Computed values

crystal; case; functional; remark; result
gas-phase reaction WBr5 + SiH4 → WHBr4 + SiH3Br; -; ωB97M-V//PBE0-D3(BJ); "not checked against measurements; spin-orbit coupling is treated only roughly"; "ΔH_rxn at 298 K -3.9 kJ/mol; ΔG (298 K, 1 bar) -14 kJ/mol; ΔG (500 K, 1 bar) -20 kJ/mol; ΔG (700 K, 1 bar) -26 kJ/mol"
the gas-phase dissociative ionization e⁻ + Ta(allyl)Cl4 → Ta(allyl)Cl3 + Cl⁺ + 2 e⁻; -; ωB97M-V//ωB97X-D3(BJ); not checked against measurements; Eth (thermochemical, 0 K) 16.28 eV
SiH3CH3 on Co/Si-terminated CoSi(100); -; detailed balance with unit sticking on RPBE//rev-vdW-DF2; the same calculation in rev-vdW-DF2 missed its lab check on binding energies; "base-10 logarithm of the desorption rate constant in s⁻¹ at 200 °C 11.3; base-10 logarithm of the desorption rate constant in s⁻¹ at 300 °C 12.2; base-10 logarithm of the desorption rate constant in s⁻¹ at 400 °C 12.7"
ML-MoS2 with a substitutional F density of 1.4 nm⁻² on S sites; reaction S(surface) + HF(g) + 1/2 H2(g) → F(surface) + H2S(g), 1.40 nm² surface cell; r2SCAN+rVV10; not checked against measurements; average reaction energy from zero to this coverage 2.04 eV
single Ru adatom on the Co_0.75In_0.25 top layer of Co(0001); -; r2SCAN+rVV10; "not checked against measurements; the adatom is metastable, as it's lower once it enters or rearranges the surface; the added element's arrangement is assumed"; "Ea for hopping along the fast-diffusion direction 1.083 eV; exchange diffusion barrier with a surface atom 1.582 eV"
gas-phase DEA reaction CF3SF5 + e⁻ → SF4CF3⁻ + F; parent molecule: trifluoromethylsulfur pentafluoride; PBE0-D3(BJ)//ωB97X-D3(BJ); not checked against measurements; Eth (thermochemical, 0 K) 0.13 eV
neutral Ru atom interacting with a neutral Ag atom in vacuum; vs. Ecm, classical scattering on the repulsive part of V(r), lowest state found; scalar-relativistic Hartree-Fock; not checked against measurements; "σm at 100 eV 5.00 Å²; σm at 300 eV 3.15 Å²; σm at 1000 eV 1.82 Å²; σm at 3000 eV 1.01 Å²"
extra O atom at an interstitial site in an Pt(111)/a-SiO2/Pt(111) sandwich; 2.0 angstrom from the electrode's outer atomic plane at interface no. 1, 9.9×10¹³ per square centimetre; DFT-PBEsol; one site in one model; "electrons donated by the defect to the electrode (Bader) -0.84; net atomic charge of O from Bader analysis -1.22 e"